At the r2SCAN meta-GGA level, Pd3InSi4 in C2/m shows a magnetic moment per atom of 0.00 μ_B/atom.
At the r2SCAN meta-GGA level, orthorhombic ZrGaSi2 in Pmmn, orthorhombic shows a magnetic moment per atom of 0.00 μ_B/atom.
According to r2SCAN+rVV10, tetragonal CoAl2Se4 in I-4, tetragonal has a magnetic moment per atom of 0.00 μ_B/atom.
At the r2SCAN meta-GGA level, tetragonal Cr6PdGa4 in I4/mmm, tetragonal shows a magnetic moment per atom of 0.00 μ_B/atom.
At the r2SCAN meta-GGA level, ZrNbO4 in P-1 shows a magnetic moment per atom of 0.00 μ_B/atom.
According to r2SCAN meta-GGA, monoclinic Sr2CoSe4 in P21/c, monoclinic (remark: the magnetic order is undecided) has a magnetic moment per atom of 0.14 μ_B/atom.
According to r2SCAN+rVV10, rhombohedral BiGeTe3 in R-3, rhombohedral has a magnetic moment per atom of 0.00 μ_B/atom.
According to r2SCAN+U, MgAl4V3B4O16 in P21/m has a magnetic moment per atom of 0.00 μ_B/atom.
According to r2SCAN meta-GGA, orthorhombic Sr3YScAs4 in Pnma, orthorhombic has a magnetic moment per atom of 0.00 μ_B/atom.
At the r2SCAN meta-GGA level, Hf3WN6 in Cmc21 shows a magnetic moment per atom of 0.00 μ_B/atom.
At the r2SCAN+U level, LiMg6CrV6O14 in R-3 shows a magnetic moment per atom of 0.00 μ_B/atom.
At the r2SCAN+rVV10 level, triclinic CuAlSnF7 in P1, triclinic shows a magnetic moment per atom of 0.00 μ_B/atom.
At the r2SCAN meta-GGA level, triclinic La6Co5GeC5 in P-1, triclinic shows a magnetic moment per atom of 0.00 μ_B/atom.
At the r2SCAN+U level, LaV3O6 in P42 (remark: the magnetic order is undecided) shows a magnetic moment per atom of 0.00 μ_B/atom.
According to r2SCAN meta-GGA, trigonal MnPd4AlB2 in P-3m1, trigonal has a magnetic moment per atom of 0.00 μ_B/atom.
In experiments on Fe3O4 (inverse spinel, Fd-3m), the saturation moment per atom is 0.586 μB (low temperature). At the r2SCANh level, orthorhombic Fe3O4 in Pmma, orthorhombic shows a magnetic moment per atom of 0.57 μ_B/atom.
According to r2SCAN+D4, Li2Bi4Se7 in R-3m has a magnetic moment per atom of 0.00 μ_B/atom.
At the HSE06 hybrid DFT level, monoclinic K6PbMgSc4S12 in P2/m, monoclinic shows a magnetic moment per atom of 0.00 μ_B/atom.
According to r2SCAN meta-GGA, tetragonal AuBO2 in I-4m2, tetragonal has a magnetic moment per atom of 0.00 μ_B/atom.
According to r2SCAN+rVV10, tetragonal LiCu10Ta4Ni2S16 in P-4m2, tetragonal (remark: the magnetic order is undecided) has a magnetic moment per atom of 0.03 μ_B/atom.
According to r2SCAN meta-GGA, tetragonal V2MnH6 in I4/mmm, tetragonal has a magnetic moment per atom of 0.00 μ_B/atom.
At the r2SCAN meta-GGA level, tetragonal MgZn3O4 in I-42m, tetragonal shows a magnetic moment per atom of 0.00 μ_B/atom.
According to r2SCAN meta-GGA, hexagonal YBeZn4 in P-6m2, hexagonal has a magnetic moment per atom of 0.00 μ_B/atom.
According to r2SCAN meta-GGA, cubic Mn3MoN4 in I-43m, cubic has a magnetic moment per atom of 0.00 μ_B/atom.
According to r2SCAN meta-GGA, rhombohedral LaAu2InO4 in R3, rhombohedral has a magnetic moment per atom of 0.00 μ_B/atom.
At the r2SCAN meta-GGA level, rhombohedral Cs4(CN)Br3 in R3m, rhombohedral shows a magnetic moment per atom of 0.00 μ_B/atom.
According to r2SCAN meta-GGA, tetragonal Li2MgHfO4 in I-4m2, tetragonal has a magnetic moment per atom of 0.00 μ_B/atom.
At the r2SCAN+rVV10 level, orthorhombic IrTeF7 in Cmmm, orthorhombic shows a magnetic moment per atom of 0.00 μ_B/atom.
At the r2SCAN+rVV10 level, Sc3Si4Bi3 in P4/mmm (remark: the magnetic order is undecided) shows a magnetic moment per atom of 0.00 μ_B/atom.
At the r2SCAN+rVV10 level, monoclinic Fr3KPt2BiSb3 in P21/m, monoclinic shows a magnetic moment per atom of 0.00 μ_B/atom.
According to r2SCAN meta-GGA, orthorhombic HfNbC in Pmn21, orthorhombic has a magnetic moment per atom of 0.00 μ_B/atom.
According to r2SCAN+D4, tetragonal MoS2 in I-42d, tetragonal has a magnetic moment per atom of 0.00 μ_B/atom.